Calculated properties

[r²SCAN+rVV10] tetragonal Bi2OSe2 (space group P4/nmm, No. 129), (102)-oriented surface, terminated by Bi over Bi and O: E_CBM − ESS (lowest unoccupied surface state) = 0.56 eV, direction-averaged surface stress (tensile positive) = 1.2 N/m
[DFT-r2SCAN] marcasite-type NiSe2, (010)-oriented surface, terminated by Se over Ni: E_CBM − ESS (lowest unoccupied surface state) = 0.12 eV, direction-averaged surface stress (tensile positive) = 1.0 N/m
[DFT-r2SCAN] Ba2SrTeO6 (space group R-3), (0001) surface, ending in half a plane of Sr over Ba: E_CBM − ESS (lowest unoccupied surface state) = 1.59 eV, direction-averaged surface stress (tensile positive) = 1.4 N/m
[r²SCAN+U] monoclinic MnCoNd2O6 (space group P21/c, No. 14), (10-1)-oriented surface, terminated by O over O, O and Nd2CoMn (remark: 4f levels left out): E_CBM − ESS (lowest unoccupied surface state) = 0.62 eV, direction-averaged surface stress (tensile positive) = 1.2 N/m